Computed values

We ran HSE06 on a barium dopant on a hafnium site next to a carbon dopant on an oxygen site in m-hafnium dioxide (remark: the host may rearrange around Ba_Hf(0)) and found that its binding energy (positive if bound) for neutral pair from neutral constituents is 5.11 eV.

We ran HSE06 on a vacancy of O next to a vacancy of O in beta-Ga2O3 (C2/m) (remark: v_O–v_O(+4) is lower with its parts further apart) and found that its binding energy (positive if bound) for Va_O•• + Va_O•• -> (Va_O–Va_O)•••• is -1.08 eV.

We ran r2SCAN on a calcium dopant on a lanthanum site next to a strontium dopant on a lanthanum site in rhombohedral lanthanum aluminum oxide and found that its binding energy (positive if bound) for Ca_La′ + Sr_La′ -> (Ca_La–Sr_La)′′ is -0.15 eV.

When a chlorine dopant on an oxygen site next to a hafnium dopant on an aluminum site in alpha-aluminium oxide (R-3c, #167) is calculated with HSE06 (remark: the host may rearrange around Cl_O–Hf_Al(-3); some electrons of Cl_O–Hf_Al(-3) may be the host's own; a lower state of Cl_O–Hf_Al(-3) may be missing; the host may rearrange around Cl_O(-1); some electrons of Hf_Al(-2) may be the host's own), the binding energy (positive if bound) for n-type limit, EF = Ec is 1.73 eV.

When a nitrogen dopant on an oxygen site next to a vacant oxygen site in α-quartz silicon dioxide (P3_221, #154) is calculated with r2SCAN (remark: N_O–v_O(+2) is lower with its parts further apart; a lower state of N_O–v_O(+2) may be missing; N_O–v_O(+2) may not be converged), the binding energy (positive if bound) for N_O× + Va_O•• -> (N_O–Va_O)•• is 0.30 eV.

When an yttrium dopant on a tin site next to an yttrium dopant on a tin site in romarchite (stannous oxide) is calculated with HSE06, the binding energy (positive if bound) for n-type limit, EF = Ec is 0.78 eV and the binding energy (positive if bound) for neutral pair from neutral constituents is 0.78 eV.

We ran HSE06 on arsenic at a substitutional site next to arsenic at a substitutional site in cubic diamond (carbon) (remark: As_C–As_C(-2) is lower with its parts further apart) and found that its binding energy (positive if bound) for n-type limit, EF = Ec is 1.16 eV.

When a fluorine dopant on an oxygen site next to a fluorine dopant on an oxygen site in zircon (ZrSiO4) is calculated with PBE0 (remark: the host may rearrange around F_O(-1)), the binding energy (positive if bound) for F_O′ + F_O′ -> (F_O–F_O)′′ is -0.47 eV.

When a carbon dopant on a nitrogen site next to a vacant nitrogen site in h-boron nitride (P6_3/mmc, #194) is calculated with r2SCAN (remark: C_N–v_N(-1) is lower with its parts further apart), the binding energy (positive if bound) for C_N′ + Va_N× -> (C_N–Va_N)′ is 0.53 eV.

We ran HSE06 on an yttrium dopant on a germanium site next to an yttrium dopant on a germanium site in alpha-quartz germanium oxide (remark: Y_Ge can rearrange into a lower defect) and found that its binding energy (positive if bound) for EF = Ev + Eg/2 is 0.69 eV and its binding energy (positive if bound) for neutral pair from neutral constituents is 2.70 eV.

When Al on Ge's site next to Al on Ge's site in diamond-cubic Ge (Fd-3m) is calculated with HSE06, the binding energy (positive if bound) for p-type limit, EF = Ev is -0.49 eV and the binding energy (positive if bound) for neutral pair from neutral constituents is -0.49 eV.

When a nitrogen dopant on an oxygen site next to a strontium dopant on a zirconium site in monoclinic zirconium oxide (P2_1/c, #14) is calculated with PBE0, the binding energy (positive if bound) for N_O•••• + Sr_Zr′ -> (N_O–Sr_Zr)••• is 2.57 eV, the binding energy (positive if bound) for N_O•••• + Sr_Zr′′ -> (N_O–Sr_Zr)•• is 2.38 eV, the binding energy (positive if bound) for N_O• + Sr_Zr′′ -> (N_O–Sr_Zr)′ is 0.98 eV and the binding energy (positive if bound) for N_O′ + Sr_Zr′′ -> (N_O–Sr_Zr)′′′ is -0.67 eV.